Computed values

HfTiGe2 (010) surface (P21/m), 5.7-Å-thick slab; DFT (PBEsol); mean nearest-neighbor separation 2.569 Å; slab thickness between the outermost nuclei 4.179 Å; minimum distance between any two atoms 2.517 Å
NiCoAl (110) surface (F-43m), 7.8-Å-thick slab; DFT (PBE); workfunction 4.60 eV
MgCd3, (0001) thin film, with a thickness of about 10 Å; DFT (PBEsol); unit-cell parameter a 6.153 Å; mean nearest-neighbor separation 3.060 Å; z_max − z_min of the atomic positions 7.823 Å
Al2NAs (P3m1); RPBE; electronic density of states near the Fermi level (within about 0.4 eV) 0.108 states/eV per atom